Within PET-OMat-S (machine-learned potential), Cu4AuPd3 (space group Pmm2) is found to have a bulk modulus B of 151 GPa. PdFe (space group P-6m2) was studied in SevenNet-0 (machine-learned potential), where its bulk modulus B equals 125 GPa. titanium orthosilicate (space group I-4) was studied in PBE, where its bulk modulus B equals 104 GPa. SnSi5 (space group P2/m) was studied in GFN1-xTB (tight binding), where its bulk modulus B equals 79 GPa. Within SevenNet-0 (machine-learned potential), WMoN2 (space group Cc) is found to have a bulk modulus B of 367 GPa. Bi2Mg2Ba (space group P-3m1) was studied in SevenNet-l3i5 (machine-learned potential), where its bulk modulus B equals 32 GPa. Within PET-OMat-S (machine-learned potential), PdPtFe6 (space group P4/mmm) is found to have a bulk modulus B of 125 GPa. Within PBEsol, GaAlY6C2 (space group Fm-3m) is found to have a bulk modulus B of 83 GPa. Within PW91, AlN (space group Fm-3m) (at 10 GPa) is found to have a bulk modulus B of 294 GPa. Experiment gives AlN (rock-salt, Fm-3m) a bulk modulus of 221 GPa (high-pressure phase, zero-pressure value, energy-dispersive XRD). Within MACE-MPA-0 (machine-learned potential), CuAu-type GaInAs2 is found to have a bulk modulus B of 56 GPa. wurtzite gallium arsenide (space group P63mc) was studied in r²SCAN, where its bulk modulus B equals 73 GPa. Measurements on GaAs (cubic, F-43m) find a bulk modulus of 75 GPa. Within MACE-MPA-0+D3(BJ) (machine-learned potential), ScInN2 (space group Imma) is found to have a bulk modulus B of 193 GPa.